Calculated properties

PBEsol predicts that YGaAl₂ intermetallic (P4/mmm) has a compression modulus of 78 GPa.

PBEsol predicts that Zn₂SeTe (Pmn2₁) has a CBM effective mass of 0.08 m_0.

r2SCAN predicts that SrCa₃Rh intermetallic (Pm3̄m) has an E_f of -0.2 eV/atom.

r2SCAN gives Ba2SrPbSe4 (P2/m) (remark: without LO-TO splitting) an ω_max(Γ) of 143 1/cm.

MACE-MPA-0 (machine-learned potential) gives La2O2Te (P-3m1) an isotropic shear modulus μ (Hill approximation) of 36.59 GPa, a modulus of elasticity (Hill average) of 93.53 GPa, an elastic tensor component C11 of 109.8 GPa, an elastic tensor component C12 of 47.66 GPa, an elastic tensor component C13 of 49.39 GPa and an elastic tensor component C33 of 120.7 GPa.

r2SCAN gives Mn2Fe3 (Fmmm) (at 12 GPa) an electronic DOS in a window of about ±0.2 eV centered on the Fermi energy of 0.955 states/eV per atom, a spin polarization around the Fermi energy of 51.55 % and a largest single-site spin moment (m_max) of 2.633 μB.

PBEsol predicts that BeCdSn₂SbAs₃ (Cm) (-3.6% (001) biaxial strain) has a calculated energy band gap of 0.0 eV.

PET-MAD-S 1.6 (machine-learned potential) predicts that AlB₂N₃ (I4̄m2) (under 6 GPa) has a volume per atom of 7 Å^3/atom.

HSEsol gives PbZn3Se2Te2 (R3m) a volume per atom of 28 Å^3/atom.

PBEsol predicts that Ti₂TaAl intermetallic (Fm3̄m) has an E_f of -0.2 eV/atom.

PET-MAD-S 1.6 (machine-learned potential) gives zinc cadmium chloride (ZnCdCl₄) (P222₁) a compression modulus of 9 GPa.

HSE06+BSE gives Zr₃GeO₈ (I4̄2m) (shear strain of +1.5% between the [001] and [110] directions) an E_B of the lowest-lying direct exciton of 0.561 eV, a lowest bright exciton energy of 5.495 eV and a real part of the complex refractive index at 589 nm with excitonic effects of 2.236.

r2SCAN predicts that Mg₃SSe₂ (Immm) (+2% (001) biaxial strain) has an elastic strain energy of 7.198 meV/atom and a mean in-plane stress σ_∥ (positive = tensile) of 2.934 GPa.

AM05 predicts that potassium platinum telluride (K₂PtTe₂) (Immm) has a calculated energy band gap of 0.8 eV.

OFR2 predicts that pyrochlore In₂Si₂O₇ has an E_f of -2.2 eV/atom.

BEEF-vdW gives Ag₂In intermetallic (Cmcm) a volume per atom of 20 Å^3/atom.